DFT results

Compound  Case  Method  Energy of mixing from NbMoS2Se2 and NbTaS2Se2 as such sheets [meV/atom]
Nb2TaMoS4Se4  2D form  SevenNet-l3i5 (machine-learned potential)  -3.492